Calculated properties

Crystal; Symmetry; Functional; Result
Na2SrPbCl6; R3; r²SCAN+rVV10; "in-plane (ab) electron effective mass 1.3 m0; effective mass of electrons along the crystallographic c axis 1.4 m0"
La3CrTi3O12; P1; r²SCAN+U; "electron effective mass at 13° from [110] 0.77 m0; electron effective mass at 13° from [1−10] 0.79 m0"
C12H16Cl2N4Ni; P2_1/c; r²SCAN+rVV10; "electron effective mass at 9° from the c axis 13 m0; electron mass parallel to the b-axis 29 m0; conduction-band effective mass 9° off the bc-plane normal 41 m0"
Tl3Pb2USe6; C2/m; r²SCAN+rVV10; "me* (2° from [100]) 3.1 m0; electron mass parallel to the b-axis 5.0 m0"
Sr2MgAs2; Cmc2_1; r²SCAN+rVV10; "effective mass of electrons along the crystallographic a axis 0.18 m0; effective mass of electrons along the crystallographic c axis 0.75 m0; electron mass parallel to the b-axis 0.94 m0"
C5H8N6O; P-1; r²SCAN+rVV10; "electron effective mass at 5° from [11−1] 2.3 m0; me* (27° from [100]) 3.9 m0; electron effective mass at 13° from [011] 4.2 m0"
AgAlSiO4; I-4; DFT-r2SCAN; "in-plane (ab) electron effective mass 0.47 m0; effective mass of electrons along the crystallographic c axis 0.49 m0"
Ba2PtF6; Cmce; DFT-r2SCAN; "effective mass of electrons along the crystallographic c axis 11 m0; electron mass parallel to the b-axis 11 m0"
Na2NiVS4; P-1; DFT-r2SCAN; "electron effective mass at 16° from [110] 8.1 m0; electron effective mass at 7° from [1−10] 20 m0"
NbSeSCl2; P-1; r²SCAN+rVV10; "conduction-band effective mass 25° off the bc-plane normal 0.75 m0; electron effective mass at 9° from the c axis 2.6 m0; effective mass of electrons (2° from the normal to the a–c plane) 6.5 m0"
AlC3NS2Cl5; P-1; r²SCAN+rVV10; "electron effective mass at 11° from [10−1] 1.8 m0; electron effective mass at 17° from [101] 3.6 m0; effective mass of electrons (3° from the normal to the a–c plane) 45 m0"
Au3F8; P2_1/c; r²SCAN+rVV10; "electron effective mass at 17° from the c axis 4.3 m0; electron mass parallel to the b-axis 5.9 m0; conduction-band effective mass 17° off the bc-plane normal 25 m0"